Simulation summary

Task: estimate the r²SCAN result for monoclinic Sc2(TeO3)3 (#14).
Answer: 3d orbital population per Sc atom (occupied states) 1.1, centroid of the occupied Sc 3d PDOS (E_VBM = 0) -3.01 eV, 5s orbital population per Te atom (occupied states) 1.3, centroid of the occupied Te 5s PDOS (E_VBM = 0) -7.81 eV, 5p orbital population per Te atom (occupied states) 1.9 and centroid of the occupied Te 5p PDOS (E_VBM = 0) -4.06 eV

Task: estimate the r2SCAN+U+rVV10 result for triclinic KTiI3 (#1).
Answer: 3p orbital population per K atom (occupied states) 6.0, centroid of the occupied K 3p PDOS (E_VBM = 0) -14.34 eV, 3d orbital population per Ti atom (occupied states) 2.7, centroid of the occupied Ti 3d PDOS (E_VBM = 0) -1.20 eV, 5p orbital population per I atom (occupied states) 5.5 and centroid of the occupied I 5p PDOS (E_VBM = 0) -2.80 eV

Task: estimate the r²SCAN result for tetragonal Pt9ZnAl2 (#123).
Answer: 5d orbital population per Pt atom (occupied states) 9.0, barycentre of the filled part of the Pt 5d band referenced to the Fermi energy -3.53 eV, 3d orbital population per Zn atom (occupied states) 10, barycentre of the filled part of the Zn 3d band referenced to the Fermi energy -7.08 eV, 3p orbital population per Al atom (occupied states) 2.1 and barycentre of the filled part of the Al 3p band referenced to the Fermi energy -5.05 eV

Task: estimate the r²SCAN result for Ba2CuAgAu6 (C2/m).
Answer: 5p orbital population per Ba atom (occupied states) 6.0, barycentre of the filled part of the Ba 5p band referenced to the Fermi energy -14.12 eV, 3d orbital population per Cu atom (occupied states) 9.8, barycentre of the filled part of the Cu 3d band referenced to the Fermi energy -2.70 eV, 4d orbital population per Ag atom (occupied states) 9.9 and barycentre of the filled part of the Ag 4d band referenced to the Fermi energy -4.91 eV

Task: estimate the r²SCAN result for monoclinic ZrTi2Ni2Pd2As4 (#6).
Answer: 4d orbital population per Pd atom (occupied states) 9.2, barycentre of the filled part of the Pd 4d band referenced to the Fermi energy -3.81 eV, 4s orbital population per As atom (occupied states) 1.6, barycentre of the filled part of the As 4s band referenced to the Fermi energy -12.19 eV, 4p orbital population per As atom (occupied states) 3.8 and barycentre of the filled part of the As 4p band referenced to the Fermi energy -4.31 eV

Q: What does r2SCAN+U give for Rb3Co(NO3)Cl4 (Pnma)?
A: The 4p orbital population per Rb atom (occupied states) is 6.0, the centroid of the occupied Rb 4p PDOS (E_VBM = 0) is -8.93 eV, the 3d orbital population per Co atom (occupied states) is 7.2, the centroid of the occupied Co 3d PDOS (E_VBM = 0) is -2.88 eV, the 2p orbital population per N atom (occupied states) is 1.8 and the centroid of the occupied N 2p PDOS (E_VBM = 0) is -7.58 eV.

Task: estimate the r²SCAN result for tetragonal V5CrGa2 (#139).
Answer: 4p orbital population per Ga atom (occupied states) 2.6 and barycentre of the filled part of the Ga 4p band referenced to the Fermi energy -3.33 eV

Q: What does r²SCAN give for tetragonal RhPd12Ag3 (#123)?
A: The 4d orbital population per Rh atom (occupied states) is 8.1, the barycentre of the filled part of the Rh 4d band referenced to the Fermi energy is -2.50 eV, the 4d orbital population per Pd atom (occupied states) is 9.3, the barycentre of the filled part of the Pd 4d band referenced to the Fermi energy is -2.42 eV, the 4d orbital population per Ag atom (occupied states) is 9.8 and the barycentre of the filled part of the Ag 4d band referenced to the Fermi energy is -4.24 eV.

Q: What does r²SCAN give for delafossite AgInO2 (#166)?
A: The 2p orbital population per O atom (occupied states) is 5.0 and the centroid of the occupied O 2p PDOS (E_VBM = 0) is -3.14 eV.

Q: What does r2SCAN+U give for SrBiFeO4 (P21/m)?
A: The 2p orbital population per O atom (occupied states) is 5.1 and the centroid of the occupied O 2p PDOS (E_VBM = 0) is -2.12 eV.

Q: What does r²SCAN give for AmMoO5 (P21/c)?
A: The 6d orbital population per Am atom (occupied states) is 1.2, the centroid of the occupied Am 6d PDOS (E_VBM = 0) is -3.91 eV, the 5f orbital population per Am atom (occupied states) is 5.9, the centroid of the occupied Am 5f PDOS (E_VBM = 0) is -1.10 eV, the 4d orbital population per Mo atom (occupied states) is 3.4 and the centroid of the occupied Mo 4d PDOS (E_VBM = 0) is -4.90 eV.

Q: What does r²SCAN give for monoclinic Y2InSi (#11)?
A: The 3p orbital population per Si atom (occupied states) is 3.1 and the barycentre of the filled part of the Si 3p band referenced to the Fermi energy is -2.38 eV.

Q: What does r2SCAN+U give for monoclinic KFe2(PO4)2 (#14)?
A: The 2p orbital population per O atom (occupied states) is 5.1 and the centroid of the occupied O 2p PDOS (E_VBM = 0) is -4.46 eV.

Q: What does r2SCAN+rVV10 give for monoclinic Cs3TlCe2Se6 (#12)?
A: The 5p orbital population per Cs atom (occupied states) is 6.0, the centroid of the occupied Cs 5p PDOS (E_VBM = 0) is -8.48 eV, the 6s orbital population per Tl atom (occupied states) is 1.9, the centroid of the occupied Tl 6s PDOS (E_VBM = 0) is -3.77 eV, the 6p orbital population per Tl atom (occupied states) is 1.1 and the 5d orbital population per Ce atom (occupied states) is 2.1.

Task: estimate the r²SCAN result for FrF4 (P21/c).
Answer: 2p orbital population per F atom (occupied states) 5.2 and centroid of the occupied F 2p PDOS (E_VBM = 0) -2.03 eV

Task: estimate the r²SCAN result for rhombohedral Li8AmO6 (#148).
Answer: 6d orbital population per Am atom (occupied states) 1.6, centroid of the occupied Am 6d PDOS (E_VBM = 0) -4.06 eV, 5f orbital population per Am atom (occupied states) 5.9, centroid of the occupied Am 5f PDOS (E_VBM = 0) -1.57 eV, 2p orbital population per O atom (occupied states) 5.2 and centroid of the occupied O 2p PDOS (E_VBM = 0) -3.15 eV

Task: estimate the r²SCAN result for monoclinic Am3SbO3 (#12).
Answer: 6d orbital population per Am atom (occupied states) 1.4, barycentre of the filled part of the Am 6d band referenced to the Fermi energy -4.03 eV, 5f orbital population per Am atom (occupied states) 6.4, barycentre of the filled part of the Am 5f band referenced to the Fermi energy -0.83 eV, 5s orbital population per Sb atom (occupied states) 1.4 and barycentre of the filled part of the Sb 5s band referenced to the Fermi energy -8.83 eV

Q: What does r2SCAN+rVV10 give for monoclinic Tl3Y2AcTe6 (#12)?
A: The 6s orbital population per Tl atom (occupied states) is 1.9, the centroid of the occupied Tl 6s PDOS (E_VBM = 0) is -5.20 eV, the 6p orbital population per Tl atom (occupied states) is 1.0, the 4d orbital population per Y atom (occupied states) is 1.8, the 6d orbital population per Ac atom (occupied states) is 1.9 and the 5f orbital population per Ac atom (occupied states) is 0.4.

Q: What does r²SCAN give for rhombohedral RaSn(BO3)2 (#148)?
A: The 2p orbital population per O atom (occupied states) is 5.0 and the centroid of the occupied O 2p PDOS (E_VBM = 0) is -2.45 eV.

Task: estimate the r2SCAN+rVV10 result for monoclinic Ta4Pt3S16 (#12).
Answer: 5d orbital population per Pt atom (occupied states) 8.2, barycentre of the filled part of the Pt 5d band referenced to the Fermi energy -4.69 eV, 5d orbital population per Ta atom (occupied states) 3.6, 3p orbital population per S atom (occupied states) 4.4 and barycentre of the filled part of the S 3p band referenced to the Fermi energy -3.70 eV

Task: estimate the r2SCAN+rVV10 result for orthorhombic Cs2AgVS4 (#70).
Answer: 3p orbital population per S atom (occupied states) 4.8 and centroid of the occupied S 3p PDOS (E_VBM = 0) -2.15 eV

Q: What does r²SCAN give for tetragonal PmSmO2Cl2 (#99)?
A: The 3p orbital population per Cl atom (occupied states) is 5.5 and the centroid of the occupied Cl 3p PDOS (E_VBM = 0) is -1.98 eV.

Task: estimate the r²SCAN result for tetragonal CaRuP (#129).
Answer: 4d orbital population per Ru atom (occupied states) 7.6, barycentre of the filled part of the Ru 4d band referenced to the Fermi energy -2.95 eV, 3p orbital population per P atom (occupied states) 3.9 and barycentre of the filled part of the P 3p band referenced to the Fermi energy -4.60 eV

Task: estimate the r²SCAN result for L10 PdAu.
Answer: 4d orbital population per Pd atom (occupied states) 9.4, barycentre of the filled part of the Pd 4d band referenced to the Fermi energy -2.02 eV, 5d orbital population per Au atom (occupied states) 9.7 and barycentre of the filled part of the Au 5d band referenced to the Fermi energy -3.98 eV

Q: What does r²SCAN give for orthorhombic NbRh2 (#65)?
A: The 4d orbital population per Nb atom (occupied states) is 4.0, the barycentre of the filled part of the Nb 4d band referenced to the Fermi energy is -3.28 eV, the 4d orbital population per Rh atom (occupied states) is 8.2 and the barycentre of the filled part of the Rh 4d band referenced to the Fermi energy is -3.25 eV.

Task: estimate the r²SCAN result for La4PdAu (P4/mcc).
Answer: 5d orbital population per La atom (occupied states) 2.2, barycentre of the filled part of the La 5d band referenced to the Fermi energy -1.31 eV, 4f orbital population per La atom (occupied states) 0.1, barycentre of the filled part of the La 4f band referenced to the Fermi energy -1.42 eV, 4d orbital population per Pd atom (occupied states) 9.2 and barycentre of the filled part of the Pd 4d band referenced to the Fermi energy -3.31 eV

Task: estimate the r²SCAN result for Ca2MnGe2 (C2/m).
Answer: 3d orbital population per Mn atom (occupied states) 5.5, barycentre of the filled part of the Mn 3d band referenced to the Fermi energy -3.55 eV, 4s orbital population per Ge atom (occupied states) 1.6, barycentre of the filled part of the Ge 4s band referenced to the Fermi energy -8.70 eV, 4p orbital population per Ge atom (occupied states) 3.8 and barycentre of the filled part of the Ge 4p band referenced to the Fermi energy -2.49 eV

Task: estimate the r²SCAN result for tetragonal VPt12Sn3 (#123).
Answer: 3d orbital population per V atom (occupied states) 3.7, barycentre of the filled part of the V 3d band referenced to the Fermi energy -2.47 eV, 5d orbital population per Pt atom (occupied states) 9.0, barycentre of the filled part of the Pt 5d band referenced to the Fermi energy -3.64 eV, 5s orbital population per Sn atom (occupied states) 1.4 and barycentre of the filled part of the Sn 5s band referenced to the Fermi energy -8.41 eV

Task: estimate the r2SCAN+rVV10 result for rhombohedral CsGeI3.
Answer: 5p orbital population per Cs atom (occupied states) 6.0, centroid of the occupied Cs 5p PDOS (E_VBM = 0) -8.79 eV, 4s orbital population per Ge atom (occupied states) 1.9, centroid of the occupied Ge 4s PDOS (E_VBM = 0) -7.44 eV, 4p orbital population per Ge atom (occupied states) 2.0 and 5p orbital population per I atom (occupied states) 5.3

Task: estimate the r2SCAN+U result for RaYCuCoO5 (P4/nmm).
Answer: 2p orbital population per O atom (occupied states) 5.1 and centroid of the occupied O 2p PDOS (E_VBM = 0) -2.50 eV

Task: estimate the r2SCAN+rVV10 result for RbCuPuTeSe2 (P21/m).
Answer: 4p orbital population per Rb atom (occupied states) 6.0, barycentre of the filled part of the Rb 4p band referenced to the Fermi energy -11.10 eV, 3d orbital population per Cu atom (occupied states) 9.7, barycentre of the filled part of the Cu 3d band referenced to the Fermi energy -2.28 eV, 6d orbital population per Pu atom (occupied states) 2.3 and 5f orbital population per Pu atom (occupied states) 5.2

Task: estimate the r2SCAN+rVV10 result for monoclinic RbNa3Ag2Bi2 (#6).
Answer: 6p orbital population per Bi atom (occupied states) 4.4 and centroid of the occupied Bi 6p PDOS (E_VBM = 0) -1.15 eV